Calculated properties

At the HSE06 ΔSCF on r2SCAN+rVV10 geometries level, a surface Hf atom (bonded to 6 O, and to Cl of the adsorbate; 1.3 Å below the adsorbate-free surface's top heavy atom; one of 4 alike) beside the adsorbed product of the step ZrCl4 → ZrCl3* + Cl* on bare monoclinic HfO2(-111) (coverage 0.76 per nm²) (remark: its lab check passed, but had no case like this; its calibration, in a metal, may not carry over; the product may have lower forms; less sure for a transition metal in a compound) shows a Hf 4f7/2 core-level binding energy (CLBE, from the surface's pre-adsorption vacuum level, aligned to one measured peak) of 21.72 eV.